First-principles data

According to DFT-r2SCAN, CsScMo$_2$O$_8$ (P$\bar{3}$m1) has an elastic modulus c$_{11}$ of 85.8 GPa, an elastic modulus c$_{12}$ of 37.7 GPa, an elastic modulus c$_{13}$ of 12.8 GPa, an elastic modulus c$_{33}$ of 26.0 GPa, an elastic modulus c$_{44}$ of 16.7 GPa and an elastic modulus c$_{14}$ of 1.8 GPa. According to DFT-r2SCAN, Mg2MnTiN4 (P2/m) has an elastic modulus c$_{44}$ of 147 GPa, an elastic modulus c$_{55}$ of 151 GPa, an elastic modulus c$_{66}$ of 186 GPa, an elastic modulus c$_{15}$ of 3.5 GPa, an elastic modulus c$_{25}$ of -9.5 GPa and an elastic modulus c$_{35}$ of 0.3 GPa. At the r2SCAN+rVV10 level, Sr(PF6)2 (P-4m2) shows an elastic modulus c$_{11}$ of 30.9 GPa, an elastic modulus c$_{12}$ of 8.8 GPa, an elastic modulus c$_{13}$ of 14.9 GPa, an elastic modulus c$_{33}$ of 20.5 GPa, an elastic modulus c$_{44}$ of 9.5 GPa and an elastic modulus c$_{66}$ of 2.6 GPa. According to DFT-r2SCAN, Zr$_2$Rh$_5$Ir (Pbam) has an elastic modulus c$_{11}$ of 430 GPa, an elastic modulus c$_{12}$ of 108 GPa, an elastic modulus c$_{13}$ of 181 GPa, an elastic modulus c$_{22}$ of 428 GPa, an elastic modulus c$_{23}$ of 181 GPa and an elastic modulus c$_{33}$ of 358 GPa. At the DFT-r2SCAN level, Sc$_2$TiIn (Cmcm) shows an elastic modulus c$_{11}$ of 114 GPa, an elastic modulus c$_{12}$ of 52.6 GPa, an elastic modulus c$_{13}$ of 42.1 GPa, an elastic modulus c$_{22}$ of 137 GPa, an elastic modulus c$_{23}$ of 40.9 GPa and an elastic modulus c$_{33}$ of 144 GPa. At the DFT-r2SCAN level, EuCd2 (Imma) shows an elastic modulus c$_{44}$ of 9.8 GPa, an elastic modulus c$_{55}$ of 19.7 GPa and an elastic modulus c$_{66}$ of 6.9 GPa. According to DFT-r2SCAN, Ho$_2$Ru$_3$Ge$_5$ (Ibam) has an elastic modulus c$_{44}$ of 91.7 GPa, an elastic modulus c$_{55}$ of 60.1 GPa and an elastic modulus c$_{66}$ of 71.4 GPa. According to r2SCAN+U, perovskite MnVO$_3$ has an elastic modulus c$_{44}$ of 87.4 GPa, an elastic modulus c$_{55}$ of 111 GPa and an elastic modulus c$_{66}$ of 82.3 GPa. According to DFT-r2SCAN, TaRuRhPd (Pmmm) has an elastic modulus c$_{11}$ of 395 GPa, an elastic modulus c$_{12}$ of 228 GPa, an elastic modulus c$_{13}$ of 209 GPa, an elastic modulus c$_{22}$ of 413 GPa, an elastic modulus c$_{23}$ of 178 GPa and an elastic modulus c$_{33}$ of 424 GPa. According to DFT-r2SCAN, Na$_3$MnCr$_3$S$_8$ (R$\bar{3}$m) has an elastic modulus c$_{11}$ of 139 GPa, an elastic modulus c$_{12}$ of 32.2 GPa, an elastic modulus c$_{13}$ of 26.7 GPa, an elastic modulus c$_{33}$ of 77.1 GPa, an elastic modulus c$_{44}$ of 26.5 GPa and an elastic modulus c$_{14}$ of -8.9 GPa. At the DFT-r2SCAN level, Ba3MoO6 (P21/c) shows an elastic modulus c$_{46}$ of 11.4 GPa. At the DFT-r2SCAN level, Ca$_2$CuGe$_2$Si (Fmmm) shows an elastic modulus c$_{11}$ of 186 GPa, an elastic modulus c$_{12}$ of 17.7 GPa, an elastic modulus c$_{13}$ of 48.3 GPa, an elastic modulus c$_{22}$ of 100 GPa, an elastic modulus c$_{23}$ of 18.4 GPa and an elastic modulus c$_{33}$ of 182 GPa. According to DFT-r2SCAN, TiZnSn (Cmmm) has an elastic modulus c$_{11}$ of 185 GPa, an elastic modulus c$_{12}$ of 63.5 GPa, an elastic modulus c$_{13}$ of 81.0 GPa, an elastic modulus c$_{22}$ of 130 GPa, an elastic modulus c$_{23}$ of 74.3 GPa and an elastic modulus c$_{33}$ of 175 GPa. According to DFT-r2SCAN, Ga$_{11}$O$_{15}$N (P1) has an elastic modulus c$_{11}$ of 336 GPa, an elastic modulus c$_{12}$ of 88.4 GPa, an elastic modulus c$_{13}$ of 160 GPa, an elastic modulus c$_{22}$ of 364 GPa, an elastic modulus c$_{23}$ of 163 GPa and an elastic modulus c$_{33}$ of 266 GPa. At the DFT-r2SCAN level, Cs$_2$Na$_2$ThO$_4$ (C2/m) shows an elastic modulus c$_{44}$ of 30.0 GPa, an elastic modulus c$_{55}$ of 9.5 GPa, an elastic modulus c$_{66}$ of 13.4 GPa, an elastic modulus c$_{15}$ of -4.9 GPa, an elastic modulus c$_{25}$ of -2.3 GPa and an elastic modulus c$_{35}$ of 6.0 GPa. At the DFT-r2SCAN level, Ti$_6$PdZn (Pm$\bar{3}$) shows an elastic modulus c$_{11}$ of 213 GPa, an elastic modulus c$_{12}$ of 83.6 GPa and an elastic modulus c$_{44}$ of 42.8 GPa. At the DFT-r2SCAN level, LaIr$_4$Ga$_6$ (P$\bar{6}$m2) shows an elastic modulus c$_{11}$ of 223 GPa, an elastic modulus c$_{12}$ of 134 GPa, an elastic modulus c$_{13}$ of 134 GPa, an elastic modulus c$_{33}$ of 213 GPa and an elastic modulus c$_{44}$ of 51.8 GPa. At the DFT-r2SCAN level, CaC2-type BaC$_2$ (remark: elastically unstable) shows an elastic modulus c$_{11}$ of 71.6 GPa, an elastic modulus c$_{12}$ of 31.3 GPa, an elastic modulus c$_{13}$ of 14.8 GPa, an elastic modulus c$_{33}$ of 141 GPa, an elastic modulus c$_{44}$ of -4.1 GPa and an elastic modulus c$_{66}$ of 33.1 GPa. At the DFT-r2SCAN level, CuAl (C2/m) shows an elastic modulus c$_{44}$ of 56.6 GPa, an elastic modulus c$_{55}$ of 50.5 GPa, an elastic modulus c$_{66}$ of 78.0 GPa, an elastic modulus c$_{15}$ of -12.1 GPa, an elastic modulus c$_{25}$ of 7.7 GPa and an elastic modulus c$_{35}$ of -1.4 GPa. At the DFT-r2SCAN level, Zr$_4$P$_3$S (R$\bar{3}$m) shows an elastic modulus c$_{11}$ of 231 GPa, an elastic modulus c$_{12}$ of 71.3 GPa, an elastic modulus c$_{13}$ of 94.8 GPa, an elastic modulus c$_{33}$ of 189 GPa, an elastic modulus c$_{44}$ of 100 GPa and an elastic modulus c$_{14}$ of -36.3 GPa. At the DFT-r2SCAN level, hexagonal Ni$_3$Sn shows an elastic modulus c$_{11}$ of 300 GPa, an elastic modulus c$_{12}$ of 132 GPa, an elastic modulus c$_{13}$ of 122 GPa, an elastic modulus c$_{33}$ of 331 GPa and an elastic modulus c$_{44}$ of 56.4 GPa. At the DFT-r2SCAN level, YCoBN (P4/nmm) shows an elastic modulus c$_{11}$ of 335 GPa, an elastic modulus c$_{12}$ of 151 GPa, an elastic modulus c$_{13}$ of 133 GPa, an elastic modulus c$_{33}$ of 363 GPa, an elastic modulus c$_{44}$ of 121 GPa and an elastic modulus c$_{66}$ of 158 GPa. At the DFT-r2SCAN level, NiPt3Ag2 (P-3m1) shows an elastic modulus c$_{11}$ of 319 GPa, an elastic modulus c$_{12}$ of 141 GPa, an elastic modulus c$_{13}$ of 123 GPa, an elastic modulus c$_{33}$ of 280 GPa, an elastic modulus c$_{44}$ of 38.9 GPa and an elastic modulus c$_{14}$ of -16.6 GPa. According to DFT-r2SCAN, La3Bi5O12 (I-43m) has an elastic modulus c$_{11}$ of 112 GPa, an elastic modulus c$_{12}$ of 27.4 GPa and an elastic modulus c$_{44}$ of 31.3 GPa.